| Formula | Symmetry | Theory | Formation energy [eV atom⁻¹] |
|---|---|---|---|
| K3Hg2ZnF9 | P-3m1 | DFT (r2SCAN) | -2.36 |
| Au2PdGa | P4/mmm | DFT (r2SCAN) | -0.23 |
| Cs6NpO6 | R-3 | DFT (r2SCAN) | -2.07 |
| La6Ag3Ga | P21/m | DFT (r2SCAN) | -0.28 |